1. clean Cu(100), surface Cu atom (bonded to 8 Cu, and to N of the adsorbate; 0.2 Å above the adsorbate-free surface's top heavy atom; one of 3 alike) beside the adsorbed product of the step N2H4 → NHNH2* + H* (N2H4 dissociates at a bond to H), θ = 0.99 nm⁻²: r2SCAN+rVV10 (remark: the product may have lower forms) min. Cu-Cu bond distance 2.50 Å, length of the longest copper–copper bond 2.63 Å, Cu–N bond length to the adsorbate 2.01 Å